r2SCAN predicts that the (100) surface plane of LaRhAgGa2 (No. 129) (6.5 Å film) has a mean distance to the nearest neighbour of 2.599 Å, a distance between the film's outermost nuclei of 4.928 Å and a shortest distance between two atoms of 2.386 Å.
MACE-MPA-0 (machine-learned potential) gives an Au(Ag) center in PtAg (No. 59) (1 in 16) a substitution energy of 0.08 eV.
HSE06 gives a B(C) center (site 3 of 3) in Hf4NbC5 (No. 166) (1 in 20) (remark: doubtful: it includes the strain energy of another functional's geometry) a substitution energy of 0.49 eV.
r2SCAN gives a Ti(Ta) center (next to 7 Mo and 7 Ta) in Ta3Mo2 (No. 166) (1 in 21) a substitution energy of 0.19 eV.